When Li2HgSiSe3Te (Cm) is calculated with r2SCAN (remark: doubtful: it includes the strain energy of another functional's geometry), the formation energy is -0.76 eV/atom.
When CsCl-type RuTi (-1% uniaxial strain along [111]) is calculated with PBEsol+DMFT, the calculated band gap is 0.00 eV. In the lab, unstrained RuTi (B2, Pm-3m) shows a band gap of 0 eV (a metal, no gap).
We ran PET-OMat-S (machine-learned potential) on tetragonal SnZr2 (I4/mcm, tetragonal) and found that its volume is 23.0 Å³/atom.
We ran PET-OMat-S (machine-learned potential) on Sn4ZnTe5 (I4/mmm) and found that its formation energy is -0.25 eV/atom.
We ran RPA@r²SCAN on IrTi7 (Fm-3m) and found that its formation energy is -0.10 eV/atom.
When TiCo4Ir (F-43m) is calculated with rev-vdW-DF2, the density of states within about 0.2 eV of the Fermi level is 1.293 states/eV per atom, the spin polarisation near the Fermi level is -60.26 % and the largest spin moment on one atom is 1.445 μB.
When monoclinic ordered Ta1.5Nb0.5O5 (Cm, monoclinic) is calculated with PBEsol, the calculated smallest direct gap is 1.887 eV.
We ran r2SCAN on rhombohedral RhCdCl6 (R-3, rhombohedral) and found that its density is 3.942 g/cm³, its mean distance to the nearest neighbour is 2.367 Å, its lattice constant a is 6.129 Å, its lattice constant c is 16.62 Å and its mean distance from the Cl site to its first shell of neighbours is 2.326 Å.
We ran WC on Zn2Cd2SSe3 (P-421m) and found that its median energy of the optical transitions is 4.878 eV.
We ran MACE-MPA-0 (machine-learned potential) on triclinic ordered Ag2ZnSiSe0.5S0.5Te3 (P1, triclinic) and found that its shear modulus (Hill average) is 12.98 GPa, its Young's modulus (Hill average) is 35.09 GPa, its Poisson's ratio (Hill average) is 0.352, its longitudinal speed of sound in a polycrystal is 3.260 km/s, its transverse speed of sound in a polycrystal is 1.558 km/s and its elastic Debye temperature is 169.8 K.
When CuVO3 (Im-3) (-2% biaxial strain in the (001) plane) is calculated with PBEsol, the density of states within about 0.4 eV of the Fermi level is 0.490 states/eV per atom, the energy relative to the unstrained cell is 12.23 meV/atom and the mean in-plane stress, positive in tension is -10.17 GPa.
We ran WC on Sr2NiF6 (P-3m1) and found that its net magnetic moment is 0.22 μB/atom.
We ran PBEsol on trigonal Rh2YMgGe2 (P-3m1, trigonal) and found that its bulk modulus is 117 GPa.
We ran HSE06 on cubic Sc4C3 (I-43d, cubic) (-1.6% biaxial strain in the (110) plane) and found that its calculated smallest direct gap is 0.932 eV, its energy relative to the unstrained cell is 5.574 meV/atom and its mean in-plane stress, positive in tension is -4.200 GPa.
We ran PBEsol on orthorhombic AlRuCo3Ti3 (C2221, orthorhombic) (+6.75% shear strain between [100] and [010]) and found that its density of states within about 0.4 eV of the Fermi level is 0.801 states/eV per atom, its spin polarisation near the Fermi level is 17.51 %, its largest spin moment on one atom is 0.653 μB, its energy relative to the unstrained cell is 17.25 meV/atom and its shear stress is 6.369 GPa.
We ran HSE06+BSE on tetragonal SrSnO3 (I4/mcm) and found that its reflectance at 589 nm is 11.69 % and its refractive index at 589 nm is 2.039.